First-principles data

Si-N cleavage reaction in silicon nitride wet etching by aqueous H2F3⁻ (model cluster Si(NHSiH3)(OH)2-NHSiH3), explicit solvation by 3 further H2O, 1 mol dm⁻³ etchant, by an associative mechanism by ωB97M-V/C-PCM//B3LYP-D4 (remark: this method missed its lab check; ωB97M-V's Si-N barriers are far below those from measured etch rates) -> Gibbs energy barrier at 25 °C (largest rise from the reactants or any minimum reached first) 58.9 kJ/mol, log10 of the Eyring rate per bond in s⁻¹ (25 °C, 1 mol/L of etchant) 2.5
wet-etch reaction in which aqueous F⁻ breaks the Si-Si bond of silicon modeled as a SiF3-SiH2F cluster, 3 additional explicit water molecules, 1 M etchant, associative pathway, not the lowest path found by ωB97M-V/SMD//B3LYP-D4 (remark: this method missed its lab check; rough, as a constrained structure stands in for a saddle) -> Gibbs energy barrier at 25 °C (largest rise from the reactants or any minimum reached first) 78.3 kJ/mol
silicon nitride wet-etch step in which aqueous HF with H3PO4 breaks the Si-N bond of the model cluster Si(NHSiH3)(NH2)2-NH2, associative route in 1 M pre-associated etchant with 3 extra explicit solvent waters, an alternative to the lowest-lying route located by PBE0-D3(BJ)/SMD//B3LYP-D4 (remark: this method missed its lab check; ωB97M-V's Si-N barriers are far below those from measured etch rates) -> Gibbs energy barrier at 25 °C (largest rise from the reactants or any minimum reached first) 68.1 kJ/mol
the aqueous cleavage of the Si-O bond of SiF3-OGa(OH)2(H2O) (a cluster model of a silicate of Ga) by F⁻, 3 further explicit waters, etchant at 1 mol/L, an alternative to the lowest path found, associative path by PBE0-D3(BJ)/SMD//B3LYP-D4 (remark: this method missed its lab check; the metal has fewer neighbors than in many solids, so may react far more easily than its film; the metal may hold too few waters; forms with a further bridge, which can be much lower, were left out) -> Gibbs energy barrier at 25 °C (largest rise from the reactants or any minimum reached first) 37.7 kJ/mol